Calculated properties

- orthorhombic ordered Sn₀.₅Si₀.₅O₂ (Cmmm): rigid-ion Morse (force field) highest zone-centre vibration of the computed cell 949.8 cm⁻¹
- rhombohedral C₃Hf₂Mo₂ (R3m), Fe_Mo center (3-fold site), 1/8 substitution: r2SCAN density of states within about 0.4 eV of the Fermi level 0.386 states/eV per atom
- Sn3Ge2Pb (Imm2), (010) surface, 13.4 Å film: PBEsol surface energy 0.72 J/m²
- rhombohedral CeLi₈O₆ (R-3), V_Li (q = 0) center (3-fold site), calculated in a cell of 30 atoms: LDA calculated widest gap near the Fermi level 2.383 eV, calculated gap between filled and empty levels 0.000 eV